Ca2Pd4InSb3 (calcium palladium indium antimonide) (space group P-4m2) was studied in r2SCAN, where its elastic tensor component C11 equals 110 GPa, its elastic tensor component C12 equals 55.9 GPa, its elastic tensor component C13 equals 80.6 GPa, its elastic tensor component C33 equals 128 GPa, its elastic tensor component C44 equals 15.3 GPa and its elastic tensor component C66 equals 21.8 GPa. Within r2SCAN, Ca6AsP2N (space group P21/c) is found to have an elastic tensor component C44 of 31.4 GPa, an elastic tensor component C55 of 21.5 GPa, an elastic tensor component C66 of 29.5 GPa, an elastic tensor component C15 of -1.4 GPa, an elastic tensor component C25 of -11.6 GPa and an elastic tensor component C35 of 10.2 GPa. intermetallic Ca2AgSn2 (space group C2/m) was studied in r2SCAN, where its elastic tensor component C11 equals 82.8 GPa, its elastic tensor component C12 equals 28.3 GPa, its elastic tensor component C13 equals 30.7 GPa, its elastic tensor component C22 equals 96.2 GPa, its elastic tensor component C23 equals 32.7 GPa and its elastic tensor component C33 equals 81.0 GPa. intermetallic TaNb2Au (space group Cmmm) was studied in r2SCAN, where its elastic tensor component C44 equals 43.5 GPa, its elastic tensor component C55 equals 93.4 GPa and its elastic tensor component C66 equals 51.8 GPa. Ni5Si3 (space group Cmmm) was studied in r2SCAN, where its elastic tensor component C11 equals 291 GPa, its elastic tensor component C12 equals 198 GPa, its elastic tensor component C13 equals 176 GPa, its elastic tensor component C22 equals 306 GPa, its elastic tensor component C23 equals 141 GPa and its elastic tensor component C33 equals 369 GPa. Ta3Ir5 (space group Cmmm) was studied in r2SCAN, where its elastic tensor component C44 equals 206 GPa, its elastic tensor component C55 equals 182 GPa and its elastic tensor component C66 equals 161 GPa. Sr4GeN4 (space group C2/c) was studied in r2SCAN, where its elastic tensor component C46 equals -3.3 GPa. Within r2SCAN+rVV10, K4(CO3)2·3H2O (space group C2/c) is found to have an elastic tensor component C46 of 3.6 GPa. Within r2SCAN+rVV10, triclinic H3BO3 (space group P-1) is found to have an elastic tensor component C24 of -2.2 GPa, an elastic tensor component C25 of -4.0 GPa, an elastic tensor component C26 of -14.6 GPa, an elastic tensor component C34 of -0.5 GPa, an elastic tensor component C35 of -8.8 GPa and an elastic tensor component C36 of -4.8 GPa. Hf4AlSi4 (space group C2/m) was studied in r2SCAN, where its elastic tensor component C44 equals 134 GPa, its elastic tensor component C55 equals 77.5 GPa, its elastic tensor component C66 equals 106 GPa, its elastic tensor component C15 equals 17.5 GPa, its elastic tensor component C25 equals -7.6 GPa and its elastic tensor component C35 equals 14.9 GPa. intermetallic TiNb14In (space group P4/mmm) was studied in r2SCAN, where its elastic tensor component C11 equals 237 GPa, its elastic tensor component C12 equals 132 GPa, its elastic tensor component C13 equals 129 GPa, its elastic tensor component C33 equals 236 GPa, its elastic tensor component C44 equals 27.3 GPa and its elastic tensor component C66 equals 41.5 GPa. Within r2SCAN, Mg3Cu4Ge2 (magnesium copper germanide) (space group P-62m) is found to have an elastic tensor component C11 of 143 GPa, an elastic tensor component C12 of 71.5 GPa, an elastic tensor component C13 of 61.2 GPa, an elastic tensor component C33 of 144 GPa and an elastic tensor component C44 of 28.3 GPa. YMn2GaC (space group Cmcm) was studied in r2SCAN, where its elastic tensor component C11 equals 175 GPa, its elastic tensor component C12 equals 63.0 GPa, its elastic tensor component C13 equals 70.1 GPa, its elastic tensor component C22 equals 162 GPa, its elastic tensor component C23 equals 33.5 GPa and its elastic tensor component C33 equals 177 GPa. Within r2SCAN+rVV10, C5H10Cl2CuN4 (space group P-1) is found to have an elastic tensor component C11 of 19.3 GPa, an elastic tensor component C12 of 9.4 GPa, an elastic tensor component C13 of 8.7 GPa, an elastic tensor component C22 of 20.6 GPa, an elastic tensor component C23 of 13.8 GPa and an elastic tensor component C33 of 24.3 GPa. intermetallic Zr2RuGa3 (space group P63/mmc) was studied in r2SCAN, where its elastic tensor component C11 equals 239 GPa, its elastic tensor component C12 equals 96.1 GPa, its elastic tensor component C13 equals 102 GPa, its elastic tensor component C33 equals 288 GPa and its elastic tensor component C44 equals 112 GPa. Within r2SCAN, erbium gallium garnet (Er3Ga5O12) is found to have an elastic tensor component C11 of 297 GPa, an elastic tensor component C12 of 125 GPa and an elastic tensor component C44 of 97.7 GPa.